## LiCuHfBr6 in R3, rhombohedral
SCAN results
remark: doubtful: it includes the strain energy of another functional's geometry
enthalpy of mixing ΔH_mix from the R-3 end members Cu2HfBr6 and Li2HfBr6: 3.088 meV per atom